{"compound": "Ru(0001), with a full layer of H in fcc hollows", "system": "band of the up-and-down vibration of H bonded to three Ru (16 modes per cell), 1.0 nm² cell", "method": "r2SCAN+rVV10", "remark": "such values missed their lab check in r2SCAN+rVV10", "ω_harm (intensity-weighted mean) [cm-1]": 1203, "harmonic wavenumber ν̃ of the deuterated analogue (D instead of H) [cm-1]": 851}
{"compound": "β-Si3N4(0001) with 6.0 OH and 6.0 NH per nm²", "system": "bis(ethylcyclopentadienyl)ruthenium adsorbed, 1.50 nm² cell, gas at 10 Pa", "method": "transition-state theory on r2SCAN+rVV10", "remark": "not checked against measurements; the slab has a lower form", "log10(θ) at adsorption-desorption equilibrium for the intact molecule, 250 °C, reactions ignored": -6.2}
{"compound": "the gas-phase ion-pair formation e⁻ + Co(SiCl3)(CO) → Co(SiCl3)⁻ + CO⁺ + e⁻", "method": "B2GP-PLYP-D3(BJ)//ωB97X-D3(BJ)", "remark": "not checked against measurements; a ground state's spin is unsure", "thermodynamic threshold (T = 0 K) [eV]": 14.00}
{"compound": "the first transition state in the aqueous cleavage of the Si-O bond of SiF3-OSi(OH)3 (a cluster model of SiO2) by H3PO4 with H3O⁺", "system": "3 further explicit waters, etchant at 1 mol/L, its parts already together, associative path; at this point: Si-O forms and H transfer", "method": "B3LYP-D4/C-PCM", "Si–O_LG distance (LG: leaving group) [Å]": 1.605, "magnitude of the unstable-mode frequency [cm-1]": 165, "r(Si–O, forming) [Å]": 2.234, "angle between the incoming and leaving groups at the reaction center [degrees]": 85}
{"compound": "atomic H adsorbed on Mo(110) precovered with 11.4 O per nm²", "system": "1.75 nm² cell", "method": "rev-vdW-DF2", "remark": "the layer has a lower arrangement that the search missed", "closest H(ads)–Mo(surf) contact [Å]": 1.89}
{"compound": "gaseous GeFI", "system": "name: fluoroiodogermylene", "method": "B2GP-PLYP-D3(BJ)//ωB97X-D3(BJ)", "remark": "not checked against measurements; probably a little low, as the bonds to iodine come out too short", "VEA [eV]": 1.12, "anion VDE [eV]": 1.50}
{"compound": "(Mg, Sn)-codoped w-AlN with Mg on 4.17% and Sn on 4.17% of cation sites", "system": "unstressed, one Al44Mg2Sn2N48 SQS, uniform polarity inversion across the flat-layer hexagonal state", "method": "r2SCAN+rVV10", "transition-state cell volume normalized per cation site [Å^3]": 20.07, "axial ratio c/a at the transition state": 1.296, "calculated electronic band gap (at the transition state) [eV]": 3.20}
{"compound": "gaseous Hf(OtBu)4", "system": "name: tetrakis(tert-butoxo)hafnium", "method": "B2GP-PLYP-D3(BJ)//ωB97X-D3(BJ)", "remark": "not checked against measurements; the ion is at best metastable", "adiabatic electron affinity EA_ad [eV]": -0.70, "anion VDE [eV]": 1.45}